Computed values

Y4InSe3 [I4/mmm] by HSEsol => computed band gap 0.00 eV
VSe2 [Cmce], sheet, 1 layer by rVV10 => computed band gap 0.32 eV
Sn3Pd2Sr3 [C2/m], (010)-oriented surface, 11.7 Å thick by HSE12s => computed band gap 0.00 eV
Ti4Ge2AlPb [P2/m] by HSE12 => computed band gap 0.00 eV
Al4CuCo3 [P4/mmm], (110)-oriented surface, 10.0 Å thick by r2SCAN+rVV10 => computed band gap 0.00 eV
AlFe2Cr [P4/mmm], (110)-oriented surface, 3.9 Å thick by DFT-PBEsol (remark: doubtful) => computed band gap 0.00 eV
Cu2BaSi [P6_3/mmc], (11-20)-oriented surface, 10.3 Å thick by DFT-PBEsol => computed band gap 0.00 eV
Mo6NbTa5 [Immm] by hybrid DFT (HSE06) => computed band gap 0.00 eV
MoCu2Se4 [I-42m], ultrathin sheet, 4L by HSE12s => computed band gap 1.60 eV
CuNi4Se8 [F-43m], (001)-oriented surface, 4.9 Å thick by vdW-DF3-opt2 => computed band gap 0.00 eV
Cr2FeSe4 [C2/m] by hybrid DFT (HSE06) => computed band gap 0.75 eV
Hg5CdO6 [P-1] by HLE17 => computed band gap 0.96 eV